First-principles data

- gas-phase dissociative ionization e⁻ + Mo(vtms)(CO)5 → Mo(CO)5 + SiMe3(vinyl)⁺ + 2 e⁻, vtms: vinyltrimethylsilane: PBE0-D3(BJ)//ωB97X-D3(BJ) (remark: not checked against measurements) 0 K thermochemical limit for the reaction 10.15 eV
- gallium nitride, gallium vacancy next to a scandium atom occupying a gallium lattice site, charge 0, spin 3/2, about Cs symmetry, nucleus: Ga with 4 N at 1.92 to 1.94 Å, 3.9 Å from the atom with the most spin, mean of 2 alike: DD-PBE0 on HSE06 geometries ⁶⁹Ga quadrupole coupling constant 11.7 MHz, Voronoi spin population of the atom -0.005 electrons